Computed values

Calculations on Ba2RhO4 (I41/acd, #142) with r²SCAN (remark: metallic, and in good metals electrons carry most of the heat) yield a ratio of bulk to shear moduli (K/G) of 2.35, a longitudinal acoustic velocity of 5.16 km s⁻¹, a shear wave velocity of 2.69 km s⁻¹, an average acoustic velocity of 3.01 km s⁻¹, a Debye temperature θD of 361 K and a κph,min of 0.95 W/m-K. Calculations on LaY4Mg (P4/mmm) with r²SCAN (remark: metallic, and in good metals electrons carry most of the heat) yield a ratio of bulk to shear moduli (K/G) of 1.46, a longitudinal acoustic velocity of 4.06 km s⁻¹, a shear wave velocity of 2.43 km s⁻¹, an average acoustic velocity of 2.69 km s⁻¹, a Debye temperature θD of 251 K and a κph,min of 0.49 W/m-K. With r²SCAN+rVV10, we obtain for NaCl-type barium sulfide a ratio of bulk to shear moduli (K/G) of 1.76, a longitudinal acoustic velocity of 4.37 km s⁻¹, a shear wave velocity of 2.48 km s⁻¹, an average acoustic velocity of 2.76 km s⁻¹, a Debye temperature θD of 257 K and a κph,min of 0.51 W/m-K. Calculations on Ca2Zn3Ga5 (P-4m2) with r²SCAN (remark: metallic, and in good metals electrons carry most of the heat) yield a ratio of bulk to shear moduli (K/G) of 2.13, a longitudinal acoustic velocity of 4.37 km s⁻¹, a shear wave velocity of 2.35 km s⁻¹, an average acoustic velocity of 2.62 km s⁻¹, a Debye temperature θD of 293 K and a κph,min of 0.71 W/m-K.